Calculated properties

formula & case & theory & remark & result \\
\hline
H$_{2}$ on an amorphous Al$_{2}$O$_{3}$ film surface with [OH] = 7.2 nm⁻² & coverage 0.90 per nm², intact & HSE06-D3//r2SCAN+rVV10 & not checked against measurements; one small patch, and a learned potential made the glass; the surface is metastable, as it has a lower form & adsorption energy, negative when adsorption is favourable -0.14 eV \\
TaF$_{3}$⁺ + H + 2e⁻ channel in electron ionization of gaseous TaHF$_{3}$ & - & CCSD(T)//ωB97X-D3(BJ) & not checked against measurements & thermochemical threshold at 0 K 10.78 eV \\
C$_{2}$H$_{5}$ adsorbate on Ru/Si-terminated RuSi(110) in the CsCl structure & - & rev-vdW-DF2 & - & adsorbate net charge from Bader charge analysis -0.60 e; ΔWF on adsorption, 0.97 nm² per adsorbate -0.26 eV; ω$_{max}$ of the adsorbate (harmonic) 2984 cm⁻¹ \\
formation of Mo(NH$_{2}$)$_{2}$Cl$_{4}$ from MoCl$_{4}$ and N$_{2}$H$_{4}$ by gas-phase oxidative addition & - & ωB97X-D3(BJ) & - & Hirshfeld charge q_Mo in reactant 1 0.61 e; N-N bond length (reacting bond, second reactant) 1.42 Å; order of the reacting nitrogen-nitrogen bond in the second reactant from Mayer analysis 1.08; Hirshfeld charge of the reacting N atom in the second reactant -0.23 e \\